Computed values

compound & symmetry & system & theory & remark & result \\
\hline
CH3CCH(ads) on Al-terminated CuAl2(001), θ phase & - & - & optB88-vdW//rev-vdW-DF2 & the same calculation in rev-vdW-DF2 missed its lab check on binding energies & harmonic free energy of adsorption at 10 Pa (200 °C) -0.98 eV; harmonic free energy of adsorption at 10 Pa (300 °C) -0.72 eV; harmonic free energy of adsorption at 10 Pa (400 °C) -0.46 eV \\
an adlayer of (CH3)3CN on Mo(110) & - & 1.75 nm² cell & r2SCAN+rVV10//rev-vdW-DF2 & not checked against measurements & mean formation energy per adsorbate (4.0 per nm², against CH4(g), NH3(g) and H2(g)) 1.49 eV \\
dried amorphous SiO2, with strained, exposed Si and 1.4 free OH per nm² & - & C atom (bonded to H, O and C) of intact adsorbed butanal, coverage 0.69 per nm² & r2SCAN+rVV10 & one small patch, and a learned potential made the glass; the surface is metastable, as it has a lower form; at best metastable, as a reacted form is lower & bond length C-H 1.10 Å; bond length C-O 1.24 Å; bond length C-C 1.46 Å; height above the adsorbate-free surface's top heavy atom 1.0 Å \\
clean TiN(100) & - & pentakis(dimethylamido)tantalum adsorbed, lateral cell area: 1.16 nm² & r2SCAN+rVV10 & crowded by its periodic images & shortest distance from the molecule's Ta to the surface's N 2.21 Å; shortest distance from the molecule's N to the surface's Ti 2.19 Å; elongation of the molecule's most stretched Ta-N bond on adsorption 17 %; net Bader charge of the adsorbed molecule -0.59 e \\
*Hf(NH2)I → *Hf(NH)I + *H on the Hf/N-terminated HfN(100) facet & - & - & rev-vdW-DF2 & the program warned about an electronic state; the barrier may be too low, as DFT didn't follow the whole path & N-H distance in the transition state (breaking bond) 1.40 Å; magnitude of the transition state's imaginary frequency (rigid slab) 1312 cm-1; net Bader charge on the adsorbate in the transition state -0.41 e; zero-point correction to the forward barrier -0.16 eV \\
electron-impact dissociative attachment of Si(O)H2 gas forming Si(O)H and H⁻ & - & - & r2SCAN-D4//ωB97X-D3(BJ) & not checked against measurements & thermochemical threshold energy at 0 K 2.64 eV \\
AlN & P63mc & cleavage through a sheet of Mg on Al sites in the (10-10) plane, wurtzite structure, 1.62 Mg per nm² or 1 per 4 primitive cells of the plane, neutral cell, cut between atomic planes 1.79 Å apart, with Al and N outermost on both sides & HSE06 on r2SCAN geometries & not checked against measurements; may depend on the slab's thickness & change in the relaxed work of separation per Mg atom (its segregation energy from the crystal to the new surface, negative if it embrittles) -2.03 eV; relative change in the relaxed work of separation (from the pure crystal's) -11.2 %; relaxed work of separation (both faces together) 4.15 J/m² \\
Mg dopant on the Hf site at the 180° (010) domain wall in orthorhombic Pca2_1 HfO2 & - & opposite tetragonal-mode signs in the two domains, no polar-layer offset (locally Pbca), q = -2, defect at nonpolar parent coordinates (0, 0, 0), 53 Å² of DW per defect & PBEsol on r2SCAN+rVV10 geometries & not checked against measurements; uncorrected for its images' field, which can attract the wall & binding energy to the wall (positive if they attract) 0.039 eV; size of its energy difference between the two domains 0.001 eV \\
diamond cubic silicon & Fd-3m, #227 & Tc(i), energetically preferred configuration in each charge state & r2SCAN & - & relaxation volume (charge 0) 0.8 Å³; slope of the formation energy with tensile biaxial strain in the (001) plane (charge 0, minimum over orientations) -18 meV/%; slope of the formation energy with tensile biaxial strain in the (001) plane (charge 0, maximum over orientations) 0 meV/%; slope of the formation energy with tensile strain under uniaxial stress along [110] (charge 0, minimum over orientations) -9 meV/%; slope of the formation energy with tensile strain under uniaxial stress along [110] (charge 0, maximum over orientations) 0 meV/% \\
In3AlAs4 & P-43m & Mo on Al's site, an ordered alloy & DD-RSH-CAM & spin-orbit coupling matters here, and is left out; less sure for a partly filled d or f shell & transition level above valence band (+1/0) 0.96 eV; transition level below conduction band (+1/0) 0.19 eV \\
amorphous SiO2 with one OH group per six Si atoms (Si36O75H6 model) & - & reaction Si-OH + H2 → Si-H + H2O of one molecule with one Si-OH bond, attack at Si in 4-fold O coordination, leaving O attached to 1 H and 1 Si with a bond angle of 114°, at one 1.62 Å bond selected for a low-energy TS & PBE0-D3(BJ) on r2SCAN+rVV10 geometries & the glass is a bond-switching model & calculated gap of the cell at Γ (before the molecule comes) 8.18 eV; calculated gap of the cell at Γ (with the molecule beside it, before it reacts) 8.26 eV; calculated gap of the cell at Γ (in the product) 8.21 eV \\
the gas-phase dissociation SiH2(NH2)2 → SiH2(NH2) + NH2 & - & - & ωB97M-V//ωB97X-D3(BJ) & not checked against measurements & bond dissociation energy at 0 K 4.60 eV \\
free sheet of graphene & - & one impact of a neutral 35 eV Ar atom, incident along the normal, on a line that passes 1.10 Å from C at the top and 1.11 Å from C at the top, slab at 0 K, depths below the host's highest atom, negative above it & r2SCAN molecular dynamics & one trajectory, not a mean & kinetic energy of the projectile (at 1 fs) 35.02 eV; kinetic energy of the projectile (at 6 fs) 34.61 eV; kinetic energy of the projectile (at 11.1 fs) 31.51 eV; kinetic energy of the projectile (at 16.7 fs) 19.88 eV; kinetic energy of the projectile (at 19.5 fs) 12.97 eV; kinetic energy of the projectile (at 27.1 fs) 2.18 eV \\
4H-silicon carbide & P6_3mc, #186 & C(Si)–Ti(Si) pair, 4H polytype, charge 0, C1 symmetry, local vibrational mode: the 2nd highest of 5 found about its light atoms, mostly of atoms other than the defect's C, in a phonon gap & r2SCAN & its lab check passed, but had no case like this; the defect has a further local mode, which wasn't calculated & harmonic wavenumber 707 cm-1 \\
hydroxylated α-Al2O3(0001), with 15.3 bridging OH per nm² & - & band of the Mo-O stretch of O bonded to Al and Mo (mixed with the bend of OH bonded to Mo; one mode per cell) at the reacting site after the step O-MoF5* + H2O → O-MoF4(OH)* + HF (earlier: MoF6 binds at O-H and loses F as HF), 1.4 nm² cell & r2SCAN+rVV10 & such values missed their lab check in r2SCAN+rVV10; the product may have lower forms & harmonic wavenumber 891 cm-1; harmonic wavenumber with D in place of H 881 cm-1 \\
amorphous InGaZnO_x (In/Ga/Zn molar ratio 5/1/3) & - & In atom (bonded to 6 O; 3.92 Å from the defect) at interstitial H (charge -1; as H on metal; nearest metals Zn at 1.7 Å, In at 1.9 Å, In at 2.9 Å, Zn at 3.1 Å and In at 3.5 Å) & LAK on r2SCAN geometries & such values missed their lab check, which had only other elements; a learned potential made the glass; usually not the lowest form at this charge; includes a lasting rearrangement of the glass & quadrupole coupling C_Q of ¹¹⁵In 133 MHz \\